Calculated properties

Hf3Si (I4/mmm), neutral vacant hafnium site (site 2 of 2), in the hafnium-rich limit, using a cell of 36 atoms / DFT (PBEsol) (remark: doubtful) / defect formation energy 1.1 eV
Ag2CuAl (P2/m), neutral vacant copper site, supercell size: 32 atoms, reference: pure elements / vdW-DF (remark: doubtful: it includes the strain energy of another functional's geometry) / defect formation energy 0.4 eV
Cr2RhN (P-6m2), neutral nitrogen on the chromium site, supercell size: 36 atoms, reference: pure elements / SevenNet-0 (machine-learned potential) / defect formation energy 2.3 eV
Zn8S4Se3Te (Pmm2), neutral vacant zinc site (site 4 of 5), supercell size: 32 atoms, reference: pure elements / r²SCAN+rVV10 (remark: doubtful: it includes the strain energy of another functional's geometry) / defect formation energy 3.9 eV
Pt5S2Se6Te2 (Cm), neutral Te vacancy (site 1 of 2), 30-atom cell, from the pure elements / rVV10 / defect formation energy 1.6 eV
MnC6N6H8O2 (C2/m), neutral vacant oxygen site, supercell size: 46 atoms, reference: pure elements / hybrid DFT (HSE06) (remark: doubtful: it includes the strain energy of another functional's geometry) / defect formation energy 2.0 eV
VTa2NbC4 (I-4m2), neutral V-on-Ta antisite (site 1 of 2), 32-atom cell, from the pure elements / PET-OMat-S (machine-learned potential) / defect formation energy 0.5 eV
SrAl2S4 (Cccm), neutral vacant sulfur site (site 2 of 2), supercell size: 28 atoms, reference: pure elements / DFT (r2SCAN) / defect formation energy 4.0 eV
Sc3GaN4 (C2/m), neutral vacant nitrogen site (next to 2 Ga and 4 Sc), supercell size: 32 atoms, reference: pure elements / DFT (r2SCAN) / defect formation energy 3.3 eV
YPd6Ga4 (P-6m2), neutral vacant gallium site (9-fold site), supercell size: 33 atoms, reference: pure elements / DFT (r2SCAN) / defect formation energy 2.2 eV
Sn2Ge6SeTe7 (P1), neutral vacant germanium site (site 3 of 6), supercell size: 32 atoms, reference: pure elements / vdW-DF (remark: doubtful: it includes the strain energy of another functional's geometry) / defect formation energy -0.2 eV
Hf2NbTe2 (I4/mmm), neutral Te-on-Hf antisite, 25-atom cell, from the pure elements / rev-vdW-DF2 / defect formation energy 1.0 eV
K2HN3C3O3 (Cmcm), neutral vacant carbon site (site 1 of 2), supercell size: 24 atoms, reference: pure elements / DFT (r2SCAN) / defect formation energy 4.1 eV
W2Si (I4/mcm), neutral carbon interstitial, in the silicon-rich limit, using a cell of 24 atoms / hybrid DFT (HSE06) (remark: doubtful: it includes the strain energy of another functional's geometry) / defect formation energy 2.9 eV
LaRhGa (P4/nmm), neutral vacant lanthanum site, supercell size: 24 atoms, reference: pure elements / DFT (PBEsol) / defect formation energy 3.1 eV
CaNi2SiAs (I4mm), neutral arsenic on the nickel site, supercell size: 25 atoms, reference: pure elements / PET-OMat-S (machine-learned potential) / defect formation energy 1.9 eV
Ga3Al5P7As (R3m), neutral vacant phosphorus site (site 3 of 7), supercell size: 48 atoms, reference: pure elements / DFT (PBEsol) / defect formation energy 3.5 eV
W3MoSe2Te6 (P-6m2), neutral vacant tellurium site (site 1 of 3), supercell size: 36 atoms, reference: pure elements / PET-OMAD-S (machine-learned potential) (remark: doubtful: it includes the strain energy of another functional's geometry) / defect formation energy 2.8 eV
PdZrMoSe6 (Cm), neutral vacant selenium site (site 1 of 6), supercell size: 27 atoms, reference: pure elements / OFR2 (remark: doubtful: it includes the strain energy of another functional's geometry) / defect formation energy 1.3 eV
K3Ir2O6 (R-3), neutral Ir vacancy (site 1 of 3), 44-atom cell, from the pure elements / DFT (r2SCAN) (remark: doubtful: the cells may be in different spin or electronic states, so their differences needn't come from the stated change) / defect formation energy 1.8 eV
BaCuO2 (P3121), neutral He interstitial, 36-atom cell, from the pure elements / DFT (PBEsol) / defect formation energy 0.6 eV
TiAg2Cu3Al4 (Cm), neutral vacant silver site (11-fold site), supercell size: 30 atoms, reference: pure elements / DFT (r2SCAN) (remark: doubtful: it includes the strain energy of another functional's geometry) / defect formation energy 0.5 eV
InGa3Se3S, neutral vacant sulfur site in a sheet, supercell size: 48 atoms, reference: pure elements / hybrid DFT (HSE06) / defect formation energy 3.4 eV
Ba2ZrTiO6 (P4mm), neutral O vacancy (next to 1 Ti and 1 Zr), 30-atom cell, from the pure elements / DFT (PBEsol) (remark: doubtful: it relaxed to a cell whose proportions differ from the given one's by over 8%) / defect formation energy 6.2 eV
Co4AsSb3 (Pmm2), neutral cobalt on the antimony site (site 2 of 3), supercell size: 32 atoms, reference: pure elements / PET-OMat-S (machine-learned potential) / defect formation energy 2.0 eV
Ru2InSn (P4/mmm), neutral Ru-on-In antisite, 32-atom cell, from the pure elements / PET-OMat-S (machine-learned potential) / defect formation energy 1.3 eV
RbSnCl2I (P-1), neutral helium interstitial, supercell size: 30 atoms, reference: pure elements / DFT (PBEsol) / defect formation energy 0.2 eV
La2Rh3Co2B4 (Fmmm), neutral vacant lanthanum site, supercell size: 33 atoms, reference: pure elements / DFT (PBEsol) / defect formation energy 3.2 eV
Nb12InSb3 (Pmmm), neutral carbon interstitial, supercell size: 32 atoms, reference: pure elements / DFT (r2SCAN) / defect formation energy 1.5 eV
Al2B4PAs5 (Cm), neutral Al vacancy (next to 2 As and 2 P), 36-atom cell, from the pure elements / DFT (LDA) (remark: doubtful: it includes the strain energy of another functional's geometry) / defect formation energy 1.5 eV
HfGeO4 (P2_12_12), neutral vacant hafnium site, supercell size: 24 atoms, reference: pure elements / SCAN (remark: doubtful: it includes the strain energy of another functional's geometry) / defect formation energy 18.6 eV
BiInTe3 (P-1), neutral vacant bismuth site, supercell size: 30 atoms, reference: pure elements / rVV10 / defect formation energy 1.1 eV